The (001) facet of FeB-type MnB (4.1 Å thin film) was studied in DFT-LDA (remark: doubtful: it includes the strain energy of another functional's geometry), where its surface energy γ equals 3.99 J/m2. Within r2SCAN meta-GGA, the (101) facet of CuTh2 (I4/mcm, #140) (6.7 Å thin film) is found to have a surface energy γ of 1.29 J/m2.